Within rev-vdW-DF2, BaPbO2 (Cc) is found to have a net spin moment of 0.0 Bohr magnetons per atom.

GdPt2Ga5 (Immm) was studied in DFT-r2SCAN (remark: the magnetic order is undecided), where its net spin moment equals 0.0 Bohr magnetons per atom.

ScPt (Cmcm) was studied in DFT-PBE, where its net spin moment equals 0.0 Bohr magnetons per atom.

Gd2NH2 (P-3m1) was studied in DFT-r2SCAN, where its net spin moment equals 0.0 Bohr magnetons per atom.

UCu5 (F-43m) was studied in DFT-PBE, where its net spin moment equals 0.0 Bohr magnetons per atom.

Within DFT-r2SCAN, NaBiTi2O6 (NBT) (Pmc21) is found to have a net spin moment of 0.0 Bohr magnetons per atom.

LiCo4O8 (F-43m) was studied in DFT-r2SCAN, where its net spin moment equals 0.2 Bohr magnetons per atom.

Within r2SCANh, KLaF4 (potassium lanthanum tetrafluoride) (P21/m) is found to have a net spin moment of 0.0 Bohr magnetons per atom.

K2Co3V2O8(OH)2 (C2/m) was studied in r2SCAN+U, where its net spin moment equals 0.0 Bohr magnetons per atom.

Within r2SCAN+rVV10, RbMnO2 (P21/m) is found to have a net spin moment of 0.0 Bohr magnetons per atom.

La2CoSnO6 (P21/c) was studied in DFT-PBE, where its net spin moment equals 0.0 Bohr magnetons per atom.

Within DFT-r2SCAN, MoCoNi6 (P63/mmc) is found to have a net spin moment of 0.6 Bohr magnetons per atom.

RbGaZrF6 (Cmcm) was studied in DFT-r2SCAN, where its net spin moment equals 0.0 Bohr magnetons per atom.

Within DFT-PBE, LiMnPtSn (F-43m) is found to have a net spin moment of 1.0 Bohr magnetons per atom.

Within r2SCAN+D4, GaGe2IBr6 (P-1) is found to have a net spin moment of 0.0 Bohr magnetons per atom.

FeCrTiS4 (Imma) was studied in DFT-r2SCAN, where its net spin moment equals 0.0 Bohr magnetons per atom.